First-principles data

We ran r2SCAN+rVV10 on monoclinic AgTeSe3 (C2/m, monoclinic) and found that its C44 is 12.6 GPa, its C55 is 5.2 GPa, its C66 is 7.4 GPa, its C15 is -4.2 GPa, its C25 is -2.7 GPa and its C35 is 3.1 GPa.
We ran r2SCAN meta-GGA on monoclinic Sc2CrMn3 (C2, monoclinic) and found that its computed VBM–CBM gap is 0.00 eV.